First-principles data

We ran r²SCAN on a V_Ga[0] center in SrCa2Ga2 in P4/mbm (30-atom cell) and found that its density of states within about 0.4 eV of the Fermi level is 0.744 states/eV per atom.
We ran GGA-PBEsol on the (110) surface of Rh2NiGe in Fm-3m (8.3 Å film) and found that its surface energy is 1.83 J/m2.